Computed values

[DFT (r2SCAN)] TlBa4InTa2O12 (#148), (10-14) surface: surface energy γ = 1.1 J/m^2
[DFT (r2SCAN)] Zr19Te20 (#6), (10-1) surface: surface energy γ = 0.9 J/m^2
[DFT (r2SCAN)] CuAlO2 (P41212), (110) surface (remark: perhaps lowered by a distortion): surface energy γ = 1.8 J/m^2
[DFT (r2SCAN)] Li3NbO4 (#217), (310) surface: surface energy γ = 0.8 J/m^2
[DFT (r2SCAN)] Tm2BeO4 (Pnma), (101) surface: surface energy γ = 1.3 J/m^2
[DFT (r2SCAN)] Cu2BeGeSe4 (#121), (112) surface: surface energy γ = 0.4 J/m^2
[r²SCAN+rVV10] CaYGaGeO6 (#4), (010) surface: surface energy γ = 1.7 J/m^2
[DFT (r2SCAN)] CoOsSiP7 (#7), (110) surface, no spin (remark: may be polar): surface energy γ = 1.4 J/m^2
[DFT (r2SCAN)] Lu2Si2O7 (#96), (101) surface: surface energy γ = 1.4 J/m^2
[DFT (r2SCAN)] Li2BaSrP2 (P-3m1), (01-11) surface (remark: perhaps lowered by a distortion): surface energy γ = 0.7 J/m^2
[DFT (PBEsol)] Ta3W5Mo4 (#12), (010) surface: surface energy γ = 3.3 J/m^2
[DFT (r2SCAN)] alpha-WB (#141), (112) surface: surface energy γ = 2.4 J/m^2